First-principles data

Compound, Space group, observed, Theory, Refractive index n (PBEsol), Δn (PBEsol)
chromatite (CaCrO4), -, -, "PBEsol, on the structure from r2SCAN+U, of the electrons alone, at long wavelengths", 1.907, 0.116
rhombohedral Sb2S3, R-3m, "Sb2S3 (Pnma): refractive index = 3.308 (at 1550 nm, crystalline state, ellipsometry); Sb2S3 (stibnite, Pnma): size of the birefringence = 0.22 (single crystal, at 656 nm, difference of two measured principal indices)", "PBEsol, on the structure from r2SCAN+rVV10, of the electrons alone, at long wavelengths", 4.245, 1.277
orthorhombic FeTi2NbO8, Amm2, -, "PBEsol, on the structure from r2SCAN+U, of the electrons alone, at long wavelengths", 2.981, 0.213